Simulation summary

| Compound | Symmetry | System | Functional | Remark | Result |
|---|---|---|---|---|---|
| amorphous In-Zn oxide (In:Zn = 1:5) | - | Zn atom (bonded to 4 O; 2.28 Å from the defect) at interstitial H (charge -1; as H on metal; nearest metals Zn at 1.7 Å, Zn at 1.9 Å, Zn at 2.3 Å, Zn at 2.6 Å and Zn at 3.1 Å) | r²SCAN | not checked against measurements; a learned potential made the glass; usually not the lowest form at this charge; without the cell's charged background, about 0.2 eV higher per unit of positive charge; with the core hole its sign may differ | initial-state Zn 1s binding-energy shift (relative to its element's mean in the defect-free film) -0.21 eV; initial-state Zn 1s binding-energy shift (relative to the same atom without the defect) -0.01 eV |
| gaseous SeOF3⁺ | - | singlet, cation of: trifluorooxoselenium | ωB97X-D3(BJ) | - | Se-O distance 1.548 Å; Se-F distance (center to ligand) 1.639 Å; F-Se-F angle 100 degrees; F-Se-O angle 118 degrees |
| monoclinic hafnium dioxide | P2_1/c, no. 14 | substitutional copper on the hafnium site (Cu_Hf), charge 0, spin 1/2, about C1 symmetry, nucleus: O with 1 Cu at 1.86 Å and 2 Hf at 2.13 to 2.17 Å, 2.77 Å from the atom with the most spin | r2SCAN on HSE06 geometries | a lower, rearranged state exists | quadrupole coupling eQVzz/h of ¹⁷O -7.01 MHz; net spin on the atom (in its Voronoi cell) 0.030 electrons |
| aqueous cleavage of the Sn-O bond of Sn(OH)3-OZn(OH)(H2O)2 (a cluster model of an oxide of In, Ga, Zn or Sn, such as IGZO or ITO) by acid hydrolysis with H3O⁺ | - | 3 additional explicit water molecules, 1 M etchant, hydrolysis | r2SCAN-D4/SMD//B3LYP-D4 | this method missed its lab check; the change with temperature is unreliable; the metal has fewer neighbors than in many solids, so may react far more easily than its film; the metal may hold too few waters; ωB97M-V's barriers on metals are below measured ones; forms with a further bridge, which can be much lower, were left out | log10 of the Eyring rate per bond in s⁻¹ (80 °C, 1 mol/L of etchant) 1.5; log10 of the Eyring rate per bond in s⁻¹ (160 °C, 1 mol/L of etchant) 3.5 |
| amorphous InGaZnO4 | - | O atom (bonded to 2 Ga and 1 Zn; 2.78 Å from the defect) at an O vacancy (charge +2; the missing O was bonded to 1 Ga and 2 Zn; nearest metals Zn at 2.0 Å, Zn at 2.0 Å, Ga at 2.6 Å, Ga at 2.9 Å and In at 3.7 Å) | r²SCAN | not checked against measurements; a learned potential made the glass; includes a lasting rearrangement of the glass; without the cell's charged background, about 0.2 eV higher per unit of positive charge; with the core hole its sign may differ | initial-state O 1s binding-energy shift (relative to its element's mean in the defect-free film) -0.23 eV; initial-state O 1s binding-energy shift (relative to the same atom without the defect) -0.25 eV |
| amorphous In-Ga-Zn oxide (In:Ga:Zn = 2:2:1) | - | O atom (bonded to 1 In, 1 Ga and 2 Zn at 1.96 to 2.14 Å), defect-free, quenched sample 5 | r2SCAN with semicore states | such values missed their lab check; a learned potential made the glass | quadrupole coupling C_Q of ¹⁷O 3.16 MHz |
| H-covered Si(100)-p(2×1) with all dimers doubly occupied (one H per dimer Si) | - | O atom (in COS; bonded to C) of reacted COS (inserted into a surface Si-Si bond), adsorption density 0.85 nm⁻² | r2SCAN on r2SCAN+rVV10 geometries | other products may be lower | Bader charge of O (ground state) -1.11 e |
| aqueous cleavage of the Si-H bond of Si(SiH3)3-H (a cluster model of silicon) by HF with HCl | - | explicit solvation by 3 extra waters, 1 molar etchant in preassociated form, direct channel, not via an adduct | ωB97M-V/C-PCM//B3LYP-D4 | this method missed its lab check | Gibbs energy barrier at 25 °C (largest rise from the reactants or any minimum reached first) 107.8 kJ/mol; log10 of the Eyring rate per bond in s⁻¹ (25 °C, 1 mol/L of preassociated etchant) -6.1 |
| SiO2 (amorphous, Si-CH3 coverage 4.1 nm⁻²) | - | etch step (*O)3Si(CH3) + H2O(g) → (*O)3Si(OH) + CH4(g) (H2O replacing CH3), Si site with initial Si-O bond lengths of 1.62, 1.64 and 1.67 Å and Si-C of 1.85 Å, cleavage of the 1.85 Å bond, 1.45 nm² surface cell | r2SCAN+rVV10 | one patch of a glass that a learned potential made; one site of one small amorphous model | Si-O distance at the transition state (a bond that the reaction forms) 1.87 Å; C-H distance at the transition state (a bond that the reaction forms) 1.36 Å; O-H distance at the transition state (a bond that the reaction breaks) 1.23 Å; Si-C distance at the transition state (a bond that the reaction breaks) 2.22 Å; lower bound on the transition state's imaginary frequency 1127 cm-1 |
| amorphous In-Ga-Zn oxide (In:Ga:Zn = 2:3:1) | - | H atom (neighbours Ga at 1.78 Å (which has 4 O), In at 1.85 Å (5 O); nearest O at 2.54 and 2.60 Å) at an O vacancy holding two H (charge 0; as two H on metals; the missing O was bonded to 1 In and 2 Ga; nearest metals Ga at 1.8 Å, In at 2.1 Å, Ga at 2.5 Å, Zn at 3.3 Å and Ga at 3.4 Å) | HSE06 on r2SCAN geometries | such values missed their lab check, which had only other elements; a learned potential made the glass | quadrupole coupling C_Q of ²H 0.064 MHz; field-gradient asymmetry η 0.26 |
| OH-terminated a-WO3 (4.1 OH/nm²) as a model for tungsten native oxide | - | MoCl5 adsorbed on a full inhibitor layer of bis(dimethylamino)dimethylsilane (bound by SiMe2(NMe2)2 + 2 H* → SiC4H13N* + C2H7N; 2.0 per nm²), less one molecule per cell,, in-plane cell area 1.46 nm², pressure of the gas 10 Pa | transition-state theory on rev-vdW-DF2//r2SCAN+rVV10 | not checked against measurements; one patch of a glass that a learned potential made; with estimated vibrations | log10 of the equilibrium fractional coverage by the intact molecule, ignoring reactions (400 °C) -2.0 |
| Ti(CH3)* ⟶ Ti* + CH3* dissociation on the Al-terminated (110) facet of Al3Ti | - | - | r2SCAN+rVV10//rev-vdW-DF2 | the same calculation in rev-vdW-DF2 missed its lab check | activation barrier from the adsorbed reactant 0.96 eV |
| gas-phase reaction TiCpH(NMe2)2 → TiCp(NMe2) + HNMe2 | - | - | CCSD(T)//PBE0-D3(BJ) | not checked against measurements; the saddle lies below the separated products; the products need a change of spin | activation enthalpy at 298 K (one step) 168.5 kJ/mol |
| the bcc W(110) / 3 O atoms per nm² / fcc Cu(111) junction | - | listed from the bottom up, matched at 14:18 surface cells, strained by up to 1.3%, each crystal's close-packed rows turned from the last one's by 6° | PBEsol + SOC + Landauer transport | the same calculation in r2SCAN missed its lab check on sharp joins of pure metals; an idealized interface | specific resistance 1.82 fΩ m²; mean electron reflection probability (incident from the lower W) 54.6 %; mean electron reflection probability (incident from the upper Cu) 69.5 %; Landauer conductance per area 0.3405 ×10¹⁵ S/m² |
| amorphous AlOF | - | ligand transfer F* + Si(CH3)4 → CH3* + SiF(CH3)3, which hands CH3 to a top Al atom (originally bonded to 4 F and 2 O), 1.39 nm² cell | HSE06-D3(BJ)//r2SCAN+rVV10 | not checked against measurements; one site of one small amorphous model; the ligand ends on another atom; the starting site has a lower form | reaction energy (from the separated reactants to the separated products) 0.58 eV; desorption energy of the gaseous product 0.17 eV |
| gas-phase decomposition of the HfCl2(NH2)2⁻ anion to NH2⁻ and neutral HfCl2(NH2) | - | - | ωB97M-V//ωB97X-D3(BJ) | not checked against measurements | dissociation energy at 0 K 4.16 eV |
| zirconium mononitride (ZrN) | Fm-3m, no. 225 | - | r²SCAN | not checked against measurements | bulk ballistic conductance per area at 300 K (along [110]) 1.13 ×10¹⁵ S/m² |
| reaction CH* → C* + H* on Si-terminated HfSi(210) (axes b < c < a) | - | - | r2SCAN+rVV10//rev-vdW-DF2 | not checked against measurements; the surface itself rearranges | reaction energy (each species adsorbed separately) 1.17 eV |
| TiSi | Pnma | antisite disorder, long-range order parameter 0.90, where 1 is ordered and 0 random | r2SCAN on PBEsol geometries | run without spin, though such a defect may be magnetic | density of states at the Fermi level 0.45 states/(eV atom); energy above the perfect crystal 0.153 eV/atom |
| Mg-doped rutile TiO2 with 1 Mg replacing Ti and 1 O vacancy per 8 formula units | - | most stable candidate in the search, +2% biaxially strained (001) layer with Cm symmetry, rutile prototype axes with b ≥ a | PBEsol on r2SCAN+rVV10 geometries | not checked against measurements | mean Born effective charge of O along a -2.62 e; mean Born effective charge of O along b -2.62 e; mean Born effective charge of O along c -3.14 e |
| single oxygen vacancy flanked by 2 N that substitute for 2 O, near the interface of amorphous HfO2 on amorphous InGaZn4O7 | - | 0.6 Å into the a-InGaZn4O7 from interface 1 | HISS | one site in one model; a nearby site is lower; a lower state of another sort isn't counted; includes a wider rearrangement of the stack; a lower structure may be missing; the defect moves or rebonds away from this site; not checked against measurements | passivation reaction energy (negative if exothermic) exchanging atoms with N2 molecules and O2 molecules (Fermi level at mid-gap of amorphous InGaZn4O7) 6.89 eV |
| CH3CH(CH3)OH adsorbate on Ru(0001) precovered with ethylcyclopentadienyl at an areal density of 1.9 nm⁻² | - | supercell area of 1.59 nm² | RPBE//rev-vdW-DF2 | the same calculation in rev-vdW-DF2 missed its lab check on clean surfaces; the clean surface's cell may differ in width | change in adsorption energy from the clean surface (positive if weaker) 0.32 eV |
| wurtzite gallium(III) nitride | P6_3mc, no. 186 | substitutional iron on the gallium site (Fe_Ga), charge 0, spin 5/2, about C3v symmetry, nucleus: Ga with 4 N at 1.94 to 1.95 Å, 3.19 Å from the atom with the most spin, mean of 6 alike | DD-PBE0 on HSE06 geometries | the sign means little, as η is near 1 | quadrupole coupling eQVzz/h of ⁶⁹Ga -1.92 MHz |
| clean Si(001)-2×1, with one C atom in the nearest like top site that isn't bonded to the site | - | reaction SiH2Cl2(g) → SiHCl2* + H* (dissociative adsorption) at the two atoms of one dimer (bare Si and bare Si), 2.36 nm² cell | transition-state theory on rev-vdW-DF2//r2SCAN+rVV10 | r2SCAN+rVV10 missed its lab check on barriers | log10 of the rate constant of crossing the barrier in s⁻¹ (from the adsorbed state, 800 °C) 10.5; log10 of the rate constant of crossing the barrier in s⁻¹ (from the adsorbed state, 1000 °C) 10.7 |